Calculated properties

Formula, Space group, Functional, Density of electronic states at εF [per eV per atom]
Y₄Mg₃Bi, "R3̄m, No. 166", r²SCAN, 0.70
Ag₄ZnGa₂, "Immm, No. 71", r²SCAN, 0.25